Compound & Symmetry & Case & Functional & Remark & Surface energy [J/m2] \\
\hline
BiSr2I(11-20) surface & R-3m & 9.7 Å film & r2SCAN & - & 0.54 \\
IrV2C(11-20) surface & P6_3/mmc & 5.6 Å film & PET-OMat-S (machine-learned potential) & - & 3.04 \\
Rh2HoB2C(100) surface & I4/mmm & 3.7 Å film & PET-OMat-S (machine-learned potential) & not the ground state & 1.66 \\
Zn3BeSe4(100) surface & I-42m & 5.5 Å film & PET-OMat-S+D3(BJ) (machine-learned potential) & - & 1.23 \\
KTlSe3 & Cmc21 & (110) surface, 18.0 Å film & r2SCAN & - & 0.20 \\
MnCr2WO8 & Cmmm & (100) surface, 9.5 Å film & PET-OMat-S (machine-learned potential) & not the ground state & 1.07 \\
ZrNb2MoN4 & P3m1 & (11-20) surface, 6.0 Å film & LDA & doubtful: it includes the strain energy of another functional's geometry & 2.70 \\
Al3Ga2As3Sb2(100) surface & Imm2 & 6.2 Å film & LDA & doubtful: it includes the strain energy of another functional's geometry & 0.82 \\